Compound; Space group; System; Functional; Longitudinal acoustic velocity (polycrystalline average) [km s⁻¹]; Transverse acoustic velocity v_T in polycrystalline form [km s⁻¹]; Θ_D (elastic) [K]
KBaHgSb; P-43m, cubic; -; PET-OMat-S+D3(BJ) (machine-learned potential); 2.668; 1.621; 162.6
AlTe; Fm-3m; -; MACE-MPA-0 (machine-learned potential); 3.701; 2.196; 246.4
EuMg2; P6/mmm, hexagonal; -; DFT-PBEsol; 3.534; 2.110; 231.1
TiZrAl4; F-43m, cubic; -; PET-OMAD-S (machine-learned potential); 7.245; 4.496; 579.2
Lu4AsP3; Pm-3m, cubic; -; DFT-r2SCAN; 4.719; 2.909; 343.8
FeRhPd2; P4/mmm; on the lattice of FeRhNi2; DFT-r2SCAN; 7.189; 3.530; 517.1
SrAg4Sn; F-43m, cubic; -; DFT-PBEsol; 3.761; 1.968; 238.8
Cs2ThI6; Fm-3m, cubic; -; MACE-MPA-0 (machine-learned potential); 1.534; 0.843; 75.20
Zr6CuSn; Pm-3; -; PET-OMAD-S (machine-learned potential); 4.533; 2.288; 279.3
HfPd7; Fm-3m, cubic; at 3 GPa; SevenNet-l3i5 (machine-learned potential); 4.823; 2.255; 302.5
Rh5Ni; Cmmm, orthorhombic; on the lattice of Rh5Pt; DFT-PBEsol; 5.695; 3.246; 448.3
Ni3AuO; Pm-3m, cubic; -; PET-MAD-S 1.6 (machine-learned potential); 5.031; 2.317; 346.9
ZrPd7; Fm-3m; at 3 GPa; GFN1-xTB (tight binding); 4.419; 1.975; 261.7
TaWCr2C4; C2/m; -; DFT-PBEsol; 6.941; 3.925; 612.4
Ba4AsSe3; Pm-3m, cubic; -; PET-MAD-S 1.6 (machine-learned potential); 3.794; 2.191; 217.8
Al5PAs3Sb; C2; C2 order with 50% unlike pairs; MACE-MPA-0 (machine-learned potential); 5.862; 3.096; 358.1
vacancy-ordered double perovskite Rb2SeBr6; -; -; PET-MAD-S 1.6 (machine-learned potential); 2.281; 1.221; 125.9
ScHfAl4; F-43m, cubic; -; PET-OMAD-S (machine-learned potential); 6.106; 3.750; 476.7
MnCo4MgAl2; Pmmm, orthorhombic; -; DFT-PBEsol; 6.884; 3.998; 584.0
Ru4CoNi3; Imm2, orthorhombic; -; DFT-r2SCAN; 6.174; 3.163; 458.2
TiCo6Pt5; Cmmm, orthorhombic; -; DFT-PBEsol; 5.168; 2.812; 399.5
BaSr2O3; C2/c, monoclinic; -; DFT-PBEsol; 5.253; 2.993; 377.3
Zr3RuZn2; I4/mmm, tetragonal; I4/mmm order with 67% unlike pairs; DFT-PBEsol; 4.928; 2.254; 290.8
Mg3HgS4; P-43m, cubic; -; PET-OMAD-S (machine-learned potential); 4.680; 2.141; 252.1